First-principles data

BaZrAl4Ge4 (P2/m) by r2SCAN+rVV10 => density of states within about 0.4 eV of the Fermi level 0.362 states/eV per atom
TiNi2AuZn2 (P4mm), neutral B interstitial, 24-atom cell by PBE => density of states within about 0.4 eV of the Fermi level 0.624 states/eV per atom
copper tin oxide CuSn5O6 (P4mm, #99) by rev-vdW-DF2 => density of states within about 0.4 eV of the Fermi level 0.141 states/eV per atom
HfTi3Si8 (C222), Ge substituting for Si (site 1 of 3), 1 in 16 by PW91 => density of states within about 0.4 eV of the Fermi level 0.344 states/eV per atom
ordered Ta0.5Nb2.5CN2 (Cm, #8) by PBE => density of states within about 0.4 eV of the Fermi level 0.257 states/eV per atom, energy of mixing from Ta3CN2 and Nb3CN2 in the Amm2 structure -3.825 meV/atom
ordered W0.5Mo0.5C (Pmm2, #25) by BLYP => density of states within about 0.4 eV of the Fermi level 0.194 states/eV per atom
molybdenum platinum telluride MoPtTe4 (P-6m2, #187), Nb incorporated on the Mo sublattice (NbMo), 1 in 4 by rev-vdW-DF2 => density of states within about 0.4 eV of the Fermi level 0.460 states/eV per atom
Nd3InN (Pm-3m) by r2SCAN+rVV10 => density of states within about 0.4 eV of the Fermi level 2.459 states/eV per atom, spin polarisation near the Fermi level 73.87 %, largest spin moment on one atom 3.062 μB
A15 V3Ir, Ni incorporated on the Ir sublattice (Ni_Ir), 25% Ni by r2SCAN => density of states within about 0.4 eV of the Fermi level 0.855 states/eV per atom
fcc Ni, substitutional Mn (MnNi), 1 in 27 by PBE => density of states within about 0.4 eV of the Fermi level 1.457 states/eV per atom, spin polarisation near the Fermi level -61.39 %, net spin moment of the cell 19.91 μB, largest spin moment on one atom 3.193 μB
TaNbCN (P3m1, #156), O incorporated on the N sublattice (ON), under -0.5% of biaxial strain in the (0001) plane, 25% O by r2SCAN => density of states within about 0.4 eV of the Fermi level 0.357 states/eV per atom
Mg7Al intermetallic (P-6m2, #187), neutral Mg vacancy defect (VMg) (site 3 of 3), 48-atom cell by PBEsol => density of states within about 0.4 eV of the Fermi level 0.411 states/eV per atom
Si2CGe (P63mc, #186) by LAK => density of states within about 0.4 eV of the Fermi level 0.189 states/eV per atom
TaS2, sheet by PBEsol => density of states within about 0.4 eV of the Fermi level 0.437 states/eV per atom
Hf2ZrSe4Te2 (P3m1, #156), I incorporated on the Se sublattice (ISe) (site 4 of 4), 1 in 16 by r2SCAN+D3(BJ) => density of states within about 0.4 eV of the Fermi level 0.272 states/eV per atom
Rb (P1, #1), neutral vacancy (VRb) (site 1 of 8), 24-atom cell by PBE+D4 => density of states within about 0.4 eV of the Fermi level 0.896 states/eV per atom
Sr2Pt5Cd5 intermetallic (Amm2, #38), Ba incorporated on the Sr sublattice (BaSr), 16.7% Ba by PBE => density of states within about 0.4 eV of the Fermi level 0.407 states/eV per atom
PtSeTe (P3m1, #156), neutral Pt antisite on the Te site (PtTe), 27-atom cell by PBE => density of states within about 0.4 eV of the Fermi level 0.331 states/eV per atom
orthorhombic PtSi(010) slab (Pnma, #62), 5.5 Å film by LDA => density of states within about 0.4 eV of the Fermi level 0.425 states/eV per atom
MoAlB MAB phase, neutral Mo vacancy defect (VMo), 30-atom cell by rSCAN => density of states within about 0.4 eV of the Fermi level 0.275 states/eV per atom
Ta6SnGe (Pm-3) by PBE (remark: doubtful) => density of states within about 0.4 eV of the Fermi level 0.882 states/eV per atom
beta-Ti3Au (Pm-3n, #223) by WC => density of states within about 0.4 eV of the Fermi level 1.136 states/eV per atom
NaZn4As3 (R-3m), Li substituting for Zn (4-fold site), 6.25% Li by r2SCAN (remark: doubtful) => density of states within about 0.4 eV of the Fermi level 0.115 states/eV per atom
tantalum titanium silicide TaTi3Si4 (Pmmm, #47), W incorporated on the Ta sublattice (WTa), 1 in 4 by LDA => density of states within about 0.4 eV of the Fermi level 0.623 states/eV per atom
WGe2 (I4/mmm) by PBEsol => density of states within about 0.4 eV of the Fermi level 0.292 states/eV per atom
AgCuAl2 intermetallic (P4mm, #99), Li incorporated on the Ag sublattice (LiAg), 25% Li by rev-vdW-DF2 => density of states within about 0.4 eV of the Fermi level 0.341 states/eV per atom
hafnium titanium tungsten silicide Hf2TiWSi8 (C222, #21) by SCAN => density of states within about 0.4 eV of the Fermi level 0.288 states/eV per atom
delta′-Ti2N (I41/amd, #141), P incorporated on the N sublattice (PN), 1 in 10 by PBEsol => density of states within about 0.4 eV of the Fermi level 0.524 states/eV per atom
lanthanum antimonide La5Sb3 (P63/mcm, #193) by r2SCAN+rVV10+SOC => density of states within about 0.4 eV of the Fermi level 0.934 states/eV per atom
Si5C3Ge2 (Cm, #8), neutral Ge self-interstitial (Ge_i), 30-atom cell by PBEsol (remark: doubtful: the average over energy may be far from the value at the Fermi level itself, and can even change the other way) => density of states within about 0.4 eV of the Fermi level 0.169 states/eV per atom
tungsten molybdenum rhenium sulfide WMo2ReS8 (Pmm2, #25), neutral W antisite on the Mo site (WMo) (site 2 of 2), 24-atom cell by PBE+D3(BJ) (remark: doubtful: the cells may differ in a second way, such as a distortion that only some of them made, so their differences needn't come from the stated change) => density of states within about 0.4 eV of the Fermi level 0.159 states/eV per atom
Ba2PrSbO6 (Fm-3m) by revTPSS (remark: doubtful: the cells may be in different spin or electronic states, so their differences needn't come from the stated change) => density of states within about 0.4 eV of the Fermi level 0.428 states/eV per atom, spin polarisation near the Fermi level 99.90 %, largest spin moment on one atom 1.898 μB